Compound  Space group  System  Method  Remark  Result  observed
gaseous NiMe2  -  name: dimethylnickel  ωB97M-V without VV10//ωB97X-D3(BJ)  not checked against measurements; a ground state's spin is unsure  static isotropic electronic polarizability α_iso 8.66 Å^3  -
CH₃C(CH₃)O(ads) on Si-terminated TiSi₂(111), C54 phase  -  -  rev-vdW-DF2  this method missed its lab check  chemisorption or physisorption energy (negative if bound) -1.17 eV; formation energy taking CH₄(g), H₂O(g) and H₂(g) as reference states 1.70 eV  -
SiO₂(101) surface (α-cristobalite) bearing 4.9 OH/nm² as single silanols  -  reaction O-GaMe2* + O3 → O-GaMe(CH2-OOOH)* (oxidant's insertion; following O-H* + GaMe3 → O-GaMe2* + CH4; the grafted Ga is bonded to one O and one OH of the surface), in-plane supercell area 1.63 nm²  transition-state theory on RPBE//r2SCAN+rVV10  not checked against measurements; one determinant describes ozone poorly  log10 of the number of barrier crossings per second per free site from the gas at 1 Torr, 100 °C -10.4; log10 of the number of barrier crossings per second per free site from the gas at 1 Torr, 200 °C -7.8; log10 of the number of barrier crossings per second per free site from the gas at 1 Torr, 300 °C -6.1; log10 of the number of barrier crossings per second per free site from the gas at 1 Torr, 400 °C -4.8  -
(0001) surface of fluorinated α-Al₂O₃, 10.2 F atoms/nm²  -  reaction Al(acac)* + F* + Hacac(g) → Al(acac)2* + HF(g) at a top Al atom (originally bonded to 3 F and 3 O), surface: rebuilt, cell area: 1.37 nm²  ωB97M-V//r2SCAN+rVV10  not checked against measurements; crowded by its periodic images; the starting site has a lower form; the surface has many rebuilt forms, and lower ones may exist  ΔE of ligand uptake -0.71 eV  -
complexation reaction [SnF(OH)₃(H₂O)₂] + HF ⇌ [SnF₂(OH)₂(H₂O)₂] + H₂O in aqueous medium  -  -  ωB97M-V/C-PCM//B3LYP-D4 with no outer waters  not checked against measurements, and ωB97M-V/SMD's mean absolute error on binding constants is 8.1 log units  log K value for the reaction at 25 °C 6.3  -
amorphous indium zinc oxide with an atomic In:Zn ratio of 1:1  -  O atom (bonded to 2 In and 2 Zn; 2.65 Å from the defect) at interstitial H (charge -1; as a hydroxyl; nearest metals In at 2.6 Å, Zn at 2.6 Å, In at 2.6 Å, Zn at 2.7 Å and In at 2.9 Å)  r2SCAN meta-GGA  such values missed their lab check; a learned potential made the glass; it may ionize in a larger cell; metals trap two of the electrons, and in HSE06 such forms are almost never as stable as charge +1  ¹⁷O NMR quadrupolar coupling parameter C_Q 2.53 MHz; asymmetry parameter η of the electric field gradient tensor 0.34  -
the aqueous equilibrium [B(OH)4]⁻ + H2O2 ⇌ [B(HO2)(OH)3]⁻ + H2O  -  ligand, in any protonation state: peroxide  ωB97M-V/SMD//B3LYP-D4 with 12 explicit outer waters  not checked against measurements, and ωB97M-V/SMD's mean absolute error on binding constants is 1.8 log units  log K value for the reaction at 25 °C 0.5; ΔG°_rxn(25 °C) -2.9 kJ mol⁻¹  -
reaction Ru(Me-amd)* → Ru(CH3NC(CH3)NCH2)* + H* on Al-terminated RuAl(100)  -  Me-amd: N,N'-dimethylacetamidinate  rev-vdW-DF2  this method puts whole depositions too far uphill  ΔE of reaction with adsorbates at infinite separation -0.47 eV  -
GaAs(100)-(2×2), ending in As dimers with one H each  -  etch step *AsH + HCl(g) → Cl (on 2 Ga) + *AsH-H (HCl splitting its H-Cl bond), 1.28 nm² slab cell  transition-state theory on r2SCAN+rVV10  not checked against measurements  common logarithm of the reaction frequency per free site in s⁻¹ at 25 °C, gas supplied at 1 Torr -5.7; common logarithm of the reaction frequency per free site in s⁻¹ at 250 °C, gas supplied at 1 Torr -1.9; common logarithm of the reaction frequency per free site in s⁻¹ at 600 °C, gas supplied at 1 Torr 0.2; log10 of the rate constant (s⁻¹) from the adsorbed state at 25 °C -1.6; log10 of the rate constant (s⁻¹) from the adsorbed state at 250 °C 4.4; log10 of the rate constant (s⁻¹) from the adsorbed state at 600 °C 7.5  -
self-trapped holes (peroxide, charge state +2) in amorphous In-Ga-O (In:Ga = 1:5)  -  on atoms within a few Å of an O site at the top of the valence band, originally bonded to Ga at 1.77 Å, Ga at 1.79 Å  HSE06 hybrid DFT  a learned potential made the glass; not checked against measurements, and a related check on crystals missed; one site in one model  transition level ε(0/2+) measured down from the CBM 2.19 eV; transition level ε(0/2+) measured from the VBM 0.96 eV  -
SiC  F-43m, cubic  Si-site P at the (111) ISF, charge state +1  r2SCAN (VASP)  -  Bader charge of P at the site nearest the fault plane 2.1 e; minimum P–C separation for the site nearest the fault plane 1.820 Å; off-center displacement of P at the site closest to the fault plane 0.00 Å; Bader charge on P in the bulk-like region far from the fault 2.1 e; distance from P to its nearest C neighbor in the bulk-like region far from the fault 1.820 Å; off-center displacement of P far from the fault 0.00 Å  -
reaction Cu(hfac)2* → Cu(hfac)* + hfac* on Al-terminated θ-CuAl2(001) precovered with 2.7 C2H5 per nm²  -  1.83 nm² cell, hfac: hexafluoroacetylacetonate  r2SCAN+rVV10//rev-vdW-DF2  the same calculation in rev-vdW-DF2 missed its lab check on clean surfaces' barriers; the surface itself rearranges; DFT didn't follow the whole path; it binds differently on the clean surface  transition-state destabilisation relative to the clean surface, both energies referenced to the gas (positive = less stable) 0.14 eV  -
wurtzite AlN with Nd on 25% of the cation sites  -  stress-free, one quasi-random Al36Nd12N48 cell, single domain  DFT (PBEsol)  not checked against measurements  e33 piezoelectric coefficient 1.55 C/m²; e31 piezoelectric coefficient -0.74 C/m²; e15 piezoelectric coefficient -0.56 C/m²; piezoelectric stress constant e31,f of a clamped thin film -1.38 C/m²  -
Mo(110), with half a layer of O in threefold hollows (2×1)  -  C atom (bonded to 2 H, C and Zn, and to Mo of the surface) of intact adsorbed ZnEt2, coverage 0.89 per nm²  r2SCAN on r2SCAN+rVV10 geometries  at best metastable, as a reacted form is lower  C Bader charge (ground state) -0.40 e; net Bader charge of the core-ionized carbon atom, core-hole charge included -1.18 e; Bader electrons gained by the adsorbate upon core-hole creation (overestimates the charge transfer) 0.62  -
rutile SnO₂  P4₂/mnm, tetragonal  vacancy-vacancy pair (v_Sn–v_O), charge -1, spin 1/2, about C1 symmetry, nucleus: O with 3 Sn at 2.07 to 2.08 Å, 2.63 Å from the atom with the most spin  r2SCAN on HSE06 geometries  in a test radical the isotropic part was over 25% off the all-electron value  isotropic ¹⁷O hyperfine constant A_iso -15.5 MHz; axial component of the ¹⁷O hyperfine tensor, (A∥ − A_iso)/2 -14.2 MHz  -
Li and V co-doped wurtzite AlN (4.17% and 4.17% of cation sites, respectively)  -  stress-free, one Al₄₄Li₂V₂N₄₈ SQS, most favourable unconstrained ferroelectric reversal path identified in a cell of 48 f.u.  HSE06 on r2SCAN+rVV10 geometries  -  theoretical band gap (at the transition state) 2.04 eV  -
Al adatom on the (311) surface of fcc Al  -  larger supercell (132 sites), unreconstructed surface  r2SCAN meta-GGA  this method missed its lab check; a lower path may exist; no saddle was resolved above the path's highest minimum; the saddle point is unconfirmed  hopping barrier across [0-11] 0.90 eV  -
amorphous InGaZnO₄ (a-InGaZnO₄)  -  O atom (neighbours Ga at 1.93 Å (which has 4 O), In at 2.16 Å (5 O), In at 2.17 Å (6 O), In at 2.34 Å (6 O); 2.5 Å from the defect) at an O vacancy (charge 0; the missing O was bonded to 3 In and 1 Ga; nearest metals In at 1.8 Å, In at 2.0 Å, In at 2.2 Å, Ga at 2.4 Å and Ga at 3.3 Å)  HSE06 on r2SCAN geometries  such values missed their lab check; a learned potential made the glass; the sign means little, as η is near 1  ¹⁷O NMR quadrupolar coupling parameter C_Q 3.19 MHz; asymmetry parameter η of the electric field gradient tensor 1  -
the gas-phase dissociative ionization e⁻ + ZnH(OtBu) → ZnH + OtBu⁺ (rearranged) + 2 e⁻  -  -  ωB97M-V//ωB97X-D3(BJ)  not checked against measurements; unsure, as CCSD(T) disagrees  0 K thermochemical limit for the reaction 9.63 eV  -
CoSi₂ (cobalt silicide)  Fm-3m, cubic  germanium atoms randomly occupying silicon lattice sites, 9% of Si sites, equivalent to 5.8 per 100 total lattice sites  DFT (PBEsol)  -  RMS atomic displacement from lattice sites 0.03 Å; largest principal strain against the perfect crystal at equal volume (in any cell, uncertain by up to 2 points) 0.4 %  -
m-HfO₂  -  N-N pair (Nᵢ–Nᵢ), defect charge -2, O site with CN = 3, host d(O–Hf) = 2.04–2.14 Å  r2SCAN meta-GGA  -  O QTAIM charge (single atom, 3.4 Å from the defect centre, higher-valued of 2 site types there) -1.26 e; Bader partial charge q on one oxygen atom lying 3.7 Å from the defect center -1.28 e; Bader partial charge q on one oxygen atom lying 4.1 Å from the defect center -1.36 e; Bader partial charge q on one oxygen atom lying 5.0 Å from the defect center -1.30 e  -
adsorbed SiBrI₃ on Si-terminated TaSi₂(10-12)  -  -  rev-vdW-DF2  this method missed its lab check; some starts fell apart, so it may be short-lived  chemisorption or physisorption energy (negative if bound) -0.77 eV; E_f (vs. HBr(g), SiH₄(g), HI(g), H₂(g)) -3.50 eV  -
γ-CuCl  -  -  RPBE//rev-vdW-DF2  not checked against measurements; has imaginary modes  heat of formation -0.34 eV atom⁻¹  formation enthalpy = -135 kJ/mol (cubic)
Al in place of one Cu atom 2.1 Å below the Cu(111) surface  -  -  BEEF-vdW on rescaled rev-vdW-DF2 geometries  the same calculation in rev-vdW-DF2 missed its lab check on pure metals  substitutional energy of Al at the Cu site (μ_Al and μ_Cu from the pure solids) -0.61 eV; segregation energy relative to the equivalent site 4.1 Å below the surface (negative if this site is favored) 0.07 eV  -
fourth transition state in the aqueous cleavage of the Si-N bond of Si(NH2)3-N(SiH3)2 (a cluster model of silicon nitride) by two HF  -  3 further explicit waters, etchant at 1 mol/L, its parts already together, associative path; at this point: 2 H transfers  ωB97M-V/SMD//B3LYP-D4  -  WBI of the Si–N bond to the leaving group 0.41; IAO atomic charge at the Si centre 1.79 e; IAO-derived partial atomic charge on the N being displaced -1.10 e  -
a Si vacancy near the interface of pseudomorphic Si0.75Ge0.25 on Si(001)  -  2.0 Å into the Si from interface 1, at a site bonded to 4 Si, Fermi level at the VBM of Si0.75Ge0.25, against Si  HSE06 hybrid DFT  one site in one model; not checked against measurements  E_f (q = -2) 5.17 eV  -
the reaction Ru(acac)2(CO)2* → Ru(CH3C(O)CHC(CH2)O)(acac)(CO)2* + H* on Ru(0001) precovered with 7.5 H per nm²  -  1.59 nm² cell, acac: acetylacetonate  harmonic transition-state theory on RPBE//rev-vdW-DF2  may be too fast, as any rise to the separated fragments isn't counted; the reactant is unbound in this method, so this means little  lg(k_fwd/s⁻¹) at 200 °C 11.5; lg(k_fwd/s⁻¹) at 300 °C 11.8; lg(k_fwd/s⁻¹) at 400 °C 12.0  -
the reaction Ni(dmap)2(g) + Si2H6(g) → NiSi2(s) + CH3N(CH3)CH2C(CH3)O(g) + CH3CHCH2(g) + CH3NCH2(g) + 3 H2(g) + H2O(g)  -  dmap: 1-dimethylamino-2-propoxide  ωB97M-V with measured sublimation enthalpies and rev-vdW-DF2's formation energy of the solid  this method missed its lab check  reaction enthalpy at 298 K -0.42 eV  -
free-standing ZrO₂ slab (parent phase: polar orthorhombic Pca21, orientation: (011), cation layers: 8)  -  polar axis along c, 3 H₂O adsorbed on each surface and 1 H⁺ transferred from the positive to the negative surface per 38 Å² cell  r2SCAN+rVV10  not checked against measurements; some molecules are loosely bound and turn easily; sensitive to the arrangement of H; the k-mesh can miss a band edge  IE (positive polar face) 6.48 eV; IP on the negative side of the polarization 6.70 eV; electron affinity E_vac − EC on the side with positive bound polarization charge 2.03 eV; χ (P⁻ surface) 2.24 eV; theoretical band gap (counting any surface states) 4.45 eV  -
a-InGaZnO (In:Ga:Zn = 2:1:2)  -  Ga atom (bonded to 4 O; 3.61 Å from the defect) at an O vacancy holding one H (charge +1; as H on metal; the missing O was bonded to 1 In, 1 Ga and 1 Zn; nearest metals Ga at 1.6 Å, Zn at 2.0 Å, In at 2.4 Å, Zn at 3.5 Å and Zn at 3.7 Å)  LAK on r2SCAN geometries  such values missed their lab check; a learned potential made the glass  quadrupole interaction constant C_Q of the ⁷¹Ga nucleus -20.4 MHz  -
first intermediate on the reaction profile for Al-Sb bond breaking in water with HF as the etchant (AlSb represented by the Al(OH)₂(H₂O)-SbH₂ cluster)  -  3 further explicit waters, etchant at 1 mol/L, a path on which the metal first binds the new group; at this point: with the bond whole and a new group other than water on the metal  ωB97M-V/SMD//B3LYP-D4  -  WBI of the Al–Sb bond to the leaving group 0.89; IAO atomic charge at the Al centre 1.29 e; IAO-derived partial atomic charge on the Sb being displaced -0.07 e; Wiberg bond order (WBO) of the new aluminum–fluorine bond 0.56  -
the aqueous cleavage of the Si-N bond of Si(SiH3)(NH2)2-NHSiH3 (a cluster model of silicon-rich nitride) by water (helped by H3PO4)  -  3 further explicit waters, etchant at 1 mol/L, associative path  PBE0-D3(BJ)/SMD//B3LYP-D4  this method missed its lab check; probably overstates the barrier, as another protonated group would leave first; ωB97M-V's Si-N barriers are far below those from measured etch rates  effective activation Gibbs energy at 25 °C (maximum rise above the lowest preceding minimum, reactants and off-path minima included) 50.1 kJ mol⁻¹; log10(k_Eyring/s⁻¹) per bond at 25 °C with 1 mol/L etchant 4.0  -